Computed values

At the rev-vdW-DF2 level, *CHCHC → *CCHC + *H on Rh(111) predosed with iodine to 4.0 atoms nm⁻² (1.01 nm² cell) (remark: this method missed its lab check on clean surfaces' barriers) shows an energy barrier for the surface reaction from the adsorbed initial state of 0.82 eV, a reverse barrier referenced to the products adsorbed separately of 0.48 eV and a transition-state energy relative to that on the clean surface, both referenced to the gas phase of 0.66 eV. According to r2SCAN+rVV10//rev-vdW-DF2, the dissociation of adsorbed CHCHCHCH into adsorbed CHCHCHC and H on Mo(110) (remark: the same calculation in rev-vdW-DF2 missed its lab check) has an energy barrier for the surface reaction from the adsorbed initial state of 0.55 eV. At the RPBE//rev-vdW-DF2 level, SiH₃SiH₂SiH₂* dissociation to SiH₂SiH₂* and SiH₃* on the Si termination of ZrSi₂(021) (c < a < b setting) shows an energy barrier for the surface reaction from the adsorbed initial state of 0.47 eV. According to optB88-vdW//rev-vdW-DF2, the reaction HCN* → CH* + N* on Al/Ni-terminated NiAl(110) (remark: the same calculation in rev-vdW-DF2 missed its lab check) has an energy barrier for the surface reaction from the adsorbed initial state of 1.26 eV and an E_TS relative to the gas-phase reactant of 0.10 eV. According to optB88-vdW//rev-vdW-DF2, the reaction SiCl(CH3)2* → Si(CH3)2* + Cl* on Ru(0001) (remark: the same calculation in rev-vdW-DF2 missed its lab check) has an energy barrier for the surface reaction from the adsorbed initial state of 0.05 eV. According to rev-vdW-DF2, SiH₂OC(CH₃)(CHC(CH₃)(O))* → SiHOC(CH₃)(CHC(CH₃)(O))* + H* on the Ru/Si-terminated (110) surface of CsCl-type RuSi (remark: this method missed its lab check) has an energy barrier for the surface reaction from the adsorbed initial state of 0.46 eV. At the optB88-vdW//rev-vdW-DF2 level, CH₃NH₂(a) → CH₂NH₂(a) + H(a) on Al₃Sc(111)-Al/Sc (remark: the same calculation in rev-vdW-DF2 missed its lab check) shows an energy barrier for the surface reaction from the adsorbed initial state of 1.42 eV and an E_TS relative to the gas-phase reactant of 0.23 eV. According to optB88-vdW//rev-vdW-DF2, the reaction SiClN(CH3)2* → N(CH3)2* + SiCl* on Si-terminated TaSi2(10-12) (remark: the same calculation in rev-vdW-DF2 missed its lab check) has an energy barrier for the surface reaction from the adsorbed initial state of 0.40 eV. At the rev-vdW-DF2 level, the elementary step HCO* → CH* + O* on the Al-terminated (110) surface of γ-TiAl (remark: this method missed its lab check) shows an energy barrier for the surface reaction from the adsorbed initial state of 0.26 eV. At the r2SCAN+rVV10//rev-vdW-DF2 level, Ta(NH)Cl₄* → Ta(HCl)NCl₃* on the N-terminated ε-TaN(101̄1) surface (remark: the same calculation in rev-vdW-DF2 missed its lab check; a bond is so stretched that an adsorbate may be little more than its pieces; the barrier may be too low, as DFT didn't follow the whole path; the barrier may be far too high, as the path may not begin at the reactant's lowest pose) shows an energy barrier for the surface reaction from the adsorbed initial state of 2.76 eV. At the r2SCAN+rVV10//rev-vdW-DF2 level, splitting of chemisorbed SiBrI₂ into adsorbed SiI₂ and a bromine adatom on Si-terminated Mo₃Si(110) (remark: the same calculation in rev-vdW-DF2 missed its lab check) shows an energy barrier for the surface reaction from the adsorbed initial state of 0.46 eV. At the r2SCAN+rVV10//rev-vdW-DF2 level, CH₂CC(a) → CHCC(a) + H(a) on IrAl(110)-Al/Ir (remark: the same calculation in rev-vdW-DF2 missed its lab check) shows an energy barrier for the surface reaction from the adsorbed initial state of 1.28 eV. According to rev-vdW-DF2, the reaction Co(CO)3(NO)* → Co(CO)3* + NO* on Co/Si-terminated CoSi(100) precovered with 6.8 Cl per nm² (1.17 nm² cell) (remark: this method missed its lab check on clean surfaces' barriers; the surface itself rearranges; a bond is so stretched that an adsorbate may be little more than its pieces; the layer rearranges into a higher form than its reference, and a lower one may exist) has an energy barrier for the surface reaction from the adsorbed initial state of 1.30 eV. According to optB88-vdW//rev-vdW-DF2, the reaction CH2OH* → CH2* + OH* on Si-terminated NiSi2(111) (remark: the same calculation in rev-vdW-DF2 missed its lab check) has an energy barrier for the surface reaction from the adsorbed initial state of 0.77 eV. According to r2SCAN+rVV10//rev-vdW-DF2, H transfer from adsorbed cyclo[CH(SiH₂)CHCHCHCH] to the Si-terminated tetragonal MoSi₂(112) surface to form adsorbed cyclo[CH(SiH)CHCHCHCH] (remark: the same calculation in rev-vdW-DF2 missed its lab check; the surface itself rearranges; the saddle has no imaginary mode on a rigid slab) has an energy barrier for the surface reaction from the adsorbed initial state of 0.58 eV. According to RPBE//rev-vdW-DF2, the elementary step CO_ads → C_ads + O_ads at the Al-terminated Al₃Ti(110) surface has an energy barrier for the surface reaction from the adsorbed initial state of 1.04 eV and an E_TS relative to the gas-phase reactant of 0.23 eV. At the optB88-vdW//rev-vdW-DF2 level, splitting of CH₃C(CH₂)N* into CH₃CN* + CH₂* on the mixed nickel/silicon-terminated NiSi(111) surface (remark: the same calculation in rev-vdW-DF2 missed its lab check; the surface itself rearranges) shows an energy barrier for the surface reaction from the adsorbed initial state of 1.60 eV. At the optB88-vdW//rev-vdW-DF2 level, the reaction NiO(dmap)* → NiO* + dmap* on Ni(111) (dmap: 1-dimethylamino-2-propoxide) (remark: the same calculation in rev-vdW-DF2 missed its lab check; the saddle has no imaginary mode on a rigid slab; DFT didn't follow the whole path) shows an energy barrier for the surface reaction from the adsorbed initial state of 1.17 eV. At the rev-vdW-DF2 level, the surface reaction SiH₂F₂* → SiH₂F* + F* on the Si-terminated PtSi(011) surface (axes b < a < c) (remark: this method missed its lab check) shows an energy barrier for the surface reaction from the adsorbed initial state of 0.66 eV and an E_TS relative to the gas-phase reactant of 0.42 eV. At the RPBE//rev-vdW-DF2 level, the elementary step PH* → H* + P* on the Si-terminated (011) facet of IrSi (indexed in the cell with b < a < c) shows an energy barrier for the surface reaction from the adsorbed initial state of 0.35 eV. According to RPBE//rev-vdW-DF2, the splitting of adsorbed CH₂CHC into adsorbed CHCHC and one hydrogen adatom on the silicon-terminated (210) face of TiSi (axis lengths b < c < a) has an energy barrier for the surface reaction from the adsorbed initial state of 1.00 eV. At the r2SCAN+rVV10//rev-vdW-DF2 level, the reaction CH3CH2CH2C* → CH2CH2CH2C* + H* on Ir(111) (remark: the same calculation in rev-vdW-DF2 missed its lab check) shows an energy barrier for the surface reaction from the adsorbed initial state of 0.61 eV. According to RPBE//rev-vdW-DF2, the reaction Rh(CH2CCH2)* → Rh* + CH2CCH2* on Si-terminated MnP-type RhSi(011) (axes b < a < c) (remark: a much lower path may exist) has an energy barrier for the surface reaction from the adsorbed initial state of 1.16 eV. At the r2SCAN+rVV10//rev-vdW-DF2 level, the reaction Al(N(CH3)2)3Cl* → Al(N(CH3)2)3* + Cl* on Al-terminated Al3Ta(110) (remark: the same calculation in rev-vdW-DF2 missed its lab check) shows an energy barrier for the surface reaction from the adsorbed initial state of 0.78 eV.